First-principles data

(110) Zr2MnRh surface [P4/mmm], 4.5 Å thick film
functional: HISS
remark: doubtful: a missing or small moment may come from starting with too little spin, or none
work function φ: 3.53 eV

(10-10) Y2Pt3Cu surface [P63/mmc], 9.4 Å thick film
functional: hybrid DFT (HSE06)
work function φ: 3.40 eV

(100) Hf8Si surface [I4/mmm], 18.6 Å thick film
functional: hybrid DFT (HSE06)
work function φ: 3.60 eV

(010) ordered ScPtGa1.5Al0.5 surface [Cm], 10.5 Å thick film
functional: DFT (PBEsol)
work function φ: 4.46 eV

AuAsTe, (010)-oriented film, about 8 Å thick, orientation given in the ordered crystal's axes, with antimony in place of the outermost arsenic
functional: hybrid DFT (HSE06)
work function φ: 4.50 eV

(010) MnFe5Co2 surface [Cmm2], 7.9 Å thick film
functional: DFT (PBEsol)
remark: doubtful
work function φ: 4.98 eV

(010) Ga2V2O7 surface [C2/m], 12.8 Å thick film
functional: DFT (PBEsol)
work function φ: 4.66 eV

BaPdInSn2, (100)-oriented film, about 10 Å thick, orientation given in the ordered crystal's axes, with aluminum in place of the outermost indium
functional: DFT (r2SCAN)
work function φ: 3.63 eV

IrRh [Pmmn], (110) surface, 11.0 Å film
functional: r²SCAN+SOC
work function φ: 5.37 eV

(110) IrPdSi2 surface [P21/m], 8.8 Å thick film
functional: optB88-vdW
work function φ: 4.75 eV

(10-10) MgSn5 surface [P-62m], 19.7 Å thick film
functional: DFT (PBEsol)
work function φ: 4.10 eV

(010) Ca2Cu2Ga surface [C2/c], 8.3 Å thick film
functional: DFT (PBEsol)
work function φ: 3.12 eV

(001) Mg6Sn5Bi surface [Immm], 21.7 Å thick film
functional: DFT (r2SCAN)
work function φ: 3.86 eV

(10-10) Ti2Co3Ga surface [P-3m1], 10.6 Å thick film
functional: DFT (r2SCAN)
remark: doubtful
work function φ: 4.15 eV

La2Pd6In [P-3m1], (10-11) surface, 15.5 Å film
functional: DFT (r2SCAN)
work function φ: 2.80 eV

MoRu2Co [P-6m2], (11-20) surface, 6.7 Å film
functional: r²SCAN+rVV10
work function φ: 4.27 eV

MgSc4Al5 [P4/mmm], (101) surface, 6.2 Å film
functional: DFT (PBEsol)
work function φ: 3.80 eV

(100) Ba6CaMg surface [I4/mmm], 9.5 Å thick film
functional: DFT (PBEsol)
work function φ: 2.47 eV

(001) Pt6Cu5Sb surface [Immm], 5.9 Å thick film
functional: DFT (PBEsol)
work function φ: 5.26 eV

(11-20) LaGa2Ge2 surface [P-3m1], 6.6 Å thick film
functional: DFT (LDA)
work function φ: 3.85 eV

TaAlSi, (0001) film, about 11 Å thick, with In for the outermost Al
functional: DFT (r2SCAN)
work function φ: 4.22 eV

(110) Ti2MnFe surface [Fm-3m], 4.1 Å thick film
functional: DFT (PBEsol)
work function φ: 4.32 eV

(100) LaIrSbO surface [P4/nmm], 10.5 Å thick film
functional: hybrid DFT (HSE06)
remark: doubtful
work function φ: 3.59 eV

U3Si [I4/mcm], (101) surface, 9.7 Å film
functional: PBEsol+SOC
work function φ: 3.68 eV